DFT results

formula; symmetry; functional; remark; result
Mg4TaNbN6; C2; DFT (PBEsol); -; "harmonic mean of the directional hole effective masses 0.507 m_0; G_VRH 139.8 GPa; Hill Young's modulus EH 337.7 GPa; max. Γ phonon freq. (computed cell) 707.4 cm^-1; Poisson's ratio νH in the Hill approximation 0.208; longitudinal acoustic velocity (polycrystalline average) 7.883 km/s"
Li2PbGeTe3Se; Cm; r2SCAN meta-GGA; -; "harmonic mean of the directional hole effective masses 0.543 m_0; max. Γ phonon freq. (computed cell) 310.8 cm^-1"
Ag3 As2 O8 Sc1; C2/m, #12; DFT (PBEsol); doubtful; harmonic mean of the directional hole effective masses 3.153 m_0
Cd4 Cs1 P3; P4/mmm, #123; AK13; -; harmonic mean of the directional hole effective masses 0.684 m_0
NaAgCdSnO4; I-4; r2SCAN meta-GGA; -; harmonic mean of the directional hole effective masses 2.896 m_0
Cd1 O4 Sc2; Fd-3m, #227; r2SCAN meta-GGA; doubtful; harmonic mean of the directional hole effective masses 0.951 m_0
Cd1 Mg1 O3 Zn1; P3m1, #156; LDA (VWN); -; harmonic mean of the directional hole effective masses 0.540 m_0
Li1 Pd1 Sn1 Y1; F-43m, #216; WC; -; harmonic mean of the directional hole effective masses 0.253 m_0
Pd1 Pt1 Si2 Ti1 Zr1; I212121, #24; r2SCAN+D3(BJ); -; "harmonic mean of the directional hole effective masses 0.641 m_0; enthalpy of mixing ΔH_mix from the P-4m2 end members ZrTiPt2Si2 and ZrTiPd2Si2 0.625 meV atom⁻¹"
Cl2 Cs2 F4 Te1; I4/mmm, #139; AM05; -; harmonic mean of the directional hole effective masses 2.982 m_0
Br1 Cd2 Cl5 Fr2; Amm2, #38; DFT (PBEsol); -; "harmonic mean of the directional hole effective masses 1.146 m_0; max. Γ phonon freq. (computed cell) 240.9 cm^-1"
Rb2Li2Cd2Se3S; C2; r2SCAN meta-GGA; -; "harmonic mean of the directional hole effective masses 0.708 m_0; max. Γ phonon freq. (computed cell) 345.3 cm^-1; enthalpy of mixing ΔH_mix from the I-4m2 end members RbLiCdS2 and RbLiCdSe2 2.436 meV atom⁻¹"
Al1 In4 P4 Sb1; Imm2, #44; DFT (PBEsol); -; "harmonic mean of the directional hole effective masses 0.131 m_0; G_VRH 31.57 GPa; Hill Young's modulus EH 81.28 GPa; max. Γ phonon freq. (computed cell) 414.8 cm^-1; enthalpy of mixing ΔH_mix from the Imm2 end members In4AlSb5 and In4AlP5 26.01 meV atom⁻¹; Poisson's ratio νH in the Hill approximation 0.287"
zinc silicon nitride; P3m1, #156; DFT (PBEsol); -; "harmonic mean of the directional hole effective masses 0.635 m_0; G_VRH 94.91 GPa; Hill Young's modulus EH 243.2 GPa; elastic stiffness c11 321.4 GPa; elastic stiffness c12 126.5 GPa"
Li1 Sc1 Te2; P-3m1, #164; rSCAN; -; harmonic mean of the directional hole effective masses 0.289 m_0
F8 Hg1 Sb2; C2/m, #12; DFT (PBEsol); -; "harmonic mean of the directional hole effective masses 1.815 m_0; max. Γ phonon freq. (computed cell) 519.7 cm^-1"